First-principles data

Within r2SCAN, BaCaH2P2O8 (space group P2_1/c, no. 14) is found to have an average Ba Bader charge of 1.71 e, an average Ca Bader charge of 1.68 e, an average H Bader charge of 0.66 e, an average P Bader charge of 3.86 e and an average O Bader charge of -1.55 e.

K3ScZr2S6 (space group C2/m) was studied in r2SCAN, where its spectral width of the indefinite-permittivity range equals 0.75 eV and its ⟨ε2^inter⟩ (800–2500 nm) equals 0.30.

Y3LaSb4 (space group Cmmm, no. 65) was studied in r2SCAN+rVV10, where its principal component of the electric field gradient at the lanthanum site equals -0.52 ×10²¹ V/m², its La quadrupolar asymmetry parameter ηQ equals 0.21, its magnitude of the La quadrupole coupling constant equals 2.57 MHz and its highest NQR transition frequency for La equals 0.547 MHz.

Within r2SCAN+rVV10 shifted to the HSE06 gap, C7H9Cl4Hg2NO (space group P-1, no. 2) is found to have a long-wavelength refractive index of 1.82, a high-frequency relative permittivity of 3.33, an index of refraction n for 589 nm light of 1.87, a long-wavelength refractive-index anisotropy of 0.189, a refractive-index anisotropy at 589 nm of 0.205 and an Abbe number of 26.